## rubidium diuranate in P2₁/c, #14
r2SCAN results
average on-site harmonic force constant for rubidium: 46 N/m
average on-site harmonic force constant for uranium: 667 N/m
average on-site harmonic force constant for oxygen: 173 N/m

## Sr₂PtTiO₆ in I4/m, #87, p-type transport
HSE06 + spin-orbit coupling results
S at carrier concentration 1e+18 cm⁻³ and T = 300 K: 694 μV K⁻¹
S at carrier concentration 1e+19 cm⁻³ and T = 300 K: 496 μV K⁻¹
S at carrier concentration 1e+20 cm⁻³ and T = 300 K: 305 μV K⁻¹
S at carrier concentration 1e+21 cm⁻³ and T = 300 K: 137 μV K⁻¹

## barium bismuth tantalate in I4/mmm, #139, p-type transport
HSE06 + spin-orbit coupling results
S at carrier concentration 1e+18 cm⁻³ and T = 600 K: 738 μV K⁻¹
S at carrier concentration 1e+19 cm⁻³ and T = 600 K: 540 μV K⁻¹
S at carrier concentration 1e+20 cm⁻³ and T = 600 K: 344 μV K⁻¹
S at carrier concentration 1e+21 cm⁻³ and T = 600 K: 164 μV K⁻¹

## Mn₂GaCr₃S₈ in R3̄m, #166, at 600 K
r2SCAN results
median MFP of heat-carrying phonons: 61 nm
median heat-carrier speed: 3.2 km/s
κ-weighted median phonon relaxation time: 16 ps

## Cs₃TbF₆ in Fm3̄m, #225, p-type transport
r2SCAN + spin-orbit coupling results
max. power factor/τ (T = 300 K): 38 ×10¹⁰ W/(m K² s)
max. power factor/τ (T = 600 K): 71 ×10¹⁰ W/(m K² s)
max. power factor/τ (T = 900 K): 79 ×10¹⁰ W/(m K² s)

## calcium selenite in P2₁/c, #14
r2SCAN results
percent expansion of the a axis for 1% volume expansion: 0.55
Δb/b (%) per 1% ΔV/V: 0.19
axial strain ε_c (%) at a volume strain of 1%: 0.25

## Ti₂FePtSb₂ in I4̄2d, #122, at 300 K
r2SCAN results
cubic force at classical thermal amplitudes (% of harmonic): 13
percent of heat-carrying phonon scattering due to four-phonon processes: 3
tunnelling contribution as a percentage of thermal conductivity: 2

## ZnS in P3m1
HSE06 results
optical dielectric constant: 5.13
RI: 2.27
birefringence: 0.006
sub-gap reflectivity R: 0.150
electronic part of the polarisability (α_el): 5.41 Å³ per formula unit
lab value: ZnS (phase not stated): electronic permittivity = 5.1 (square of refractive index); ZnS (wurtzite, P63mc): size of the birefringence = 0.004 (single crystal, at 1400 nm); ZnS (zincblende, F-43m): refractive index = 2.26 (at 3000 nm)

## BaPtZn3 in Imma, Ba 3d core level, reference: barium, in space group 229
r2SCAN results
E_B referred to the Fermi level: 780.13 eV
binding energy shift ΔE_B: -0.37 eV
initial-state BE shift: -0.59 eV
BE shift due to core-hole screening: 0.22 eV

## Mg5Pd10Si16 in F-43m, holes
r2SCAN + spin-orbit coupling results
remark: The undoped crystal's own electrons and holes change the coefficient by 10 μV/K or more up to 10²¹ per cm³ at 300 K, up to 10²¹ at 600 K and up to 10²¹ at 900 K, and the second set's often at heavier doping and lower temperature too. Those values, of which some even have their sign reversed, hang on the overlap, and on giving electrons and holes the same relaxation time. HSE06 gives these bands no gap
max. power factor/τ (T = 300 K): 7.7 ×10¹⁰ W/(m K² s)
max. power factor/τ (T = 600 K): 0.0088 ×10¹⁰ W/(m K² s)

## LiYbAlF₆ in P3̄1c, #163, conduction-band electrons
r2SCAN + spin-orbit coupling results
remark: The undoped crystal's own electrons and holes change the coefficient by 10 μV/K or more up to 10²⁰ per cm³ at 300 K, up to 10²⁰ at 600 K and up to 10²⁰ at 900 K, and the second set's often at heavier doping and lower temperature too. Those values hang on the overlap, and on giving electrons and holes the same relaxation time. r2SCAN can close a real gap. HSE06 gives these bands a gap of 2.28 eV
S at carrier concentration 1e+18 cm⁻³ and T = 900 K: -60 μV K⁻¹
S at carrier concentration 1e+19 cm⁻³ and T = 900 K: -60 μV K⁻¹
S at carrier concentration 1e+20 cm⁻³ and T = 900 K: -59 μV K⁻¹
S at carrier concentration 1e+21 cm⁻³ and T = 900 K: -47 μV K⁻¹

## SiSeS in P2₁/c, #14
r2SCAN+rVV10 results
remark: without LO-TO splitting
ω_max(Γ): 589 1/cm